{"compound": "intermetallic VCo2Zn", "space_group": "P4/mmm", "method": "DFT (LDA)", "remark": "without LO-TO splitting", "maximum zone-center phonon frequency (no LO-TO splitting) [1/cm]": 298}
{"compound": "CsO2F2", "space_group": "C2/m", "system": "on the lattice of RbO2F2", "method": "hybrid DFT (HSE06)", "remark": "without LO-TO splitting", "maximum zone-center phonon frequency (no LO-TO splitting) [1/cm]": 1792}
{"compound": "Cd2MgCaSe4 (cadmium magnesium calcium selenide)", "space_group": "P2/m", "method": "PET-MAD-S 1.6+D3(BJ) (machine-learned potential)", "remark": "without LO-TO splitting", "maximum zone-center phonon frequency (no LO-TO splitting) [1/cm]": 251}
{"compound": "intermetallic CaCdAgIn", "space_group": "F-43m", "method": "PET-OMAD-S (machine-learned potential)", "remark": "without LO-TO splitting", "maximum zone-center phonon frequency (no LO-TO splitting) [1/cm]": 197}
{"compound": "Mg2ZrO4 (magnesium zirconium oxide)", "space_group": "Imma", "method": "DFT (r2SCAN)", "remark": "without LO-TO splitting", "maximum zone-center phonon frequency (no LO-TO splitting) [1/cm]": 673}
{"compound": "intermetallic Mg3Zr2", "space_group": "R-3m", "system": "under biaxial strain of +3% in the (0001) plane, other dimensions fixed", "method": "DFT (PBEsol)", "remark": "without LO-TO splitting", "maximum zone-center phonon frequency (no LO-TO splitting) [1/cm]": 230}
{"compound": "Ca2PtAuP2", "space_group": "P-6m2", "system": "+4.5% biaxial strain in the (001) plane", "method": "DFT (r2SCAN)", "remark": "without LO-TO splitting", "maximum zone-center phonon frequency (no LO-TO splitting) [1/cm]": 298}
{"compound": "sodium tetrachloroindate", "space_group": "I-4", "method": "hybrid DFT (HSE06)", "remark": "doubtful: it relaxed to a cell whose proportions differ from the given one's by over 8%; without LO-TO splitting", "maximum zone-center phonon frequency (no LO-TO splitting) [1/cm]": 324}